{"formula": "Pd4Pt16As5Se11", "sg": "P1", "xc": "r2SCAN", "formation energy [eV per atom]": -0.36}